1. L12 Pd3Pt (space group Pm-3m, no. 221): SevenNet-l3i5 (machine-learned potential) ΔE_mix vs. Fm-3m Pd and Fm-3m Pt -27.48 meV/atom
2. L12 PdPt3: GGA-PBE (remark: doubtful: it includes the strain energy of another functional's geometry) ΔE_mix vs. Fm-3m Pd and Fm-3m Pt -21.80 meV/atom